{"compound": "magnesium cadmium telluride (Mg₃CdTe₄)", "space_group": "P-43m", "system": "Sn incorporated on the Cd sublattice, atomically ordered alloy", "method": "DFT-HSE06", "shortest Sn–Te separation, defect charge +1 [Å]": 2.90, "displacement of Sn from the lattice site in charge state +1 [Å]": 0.02}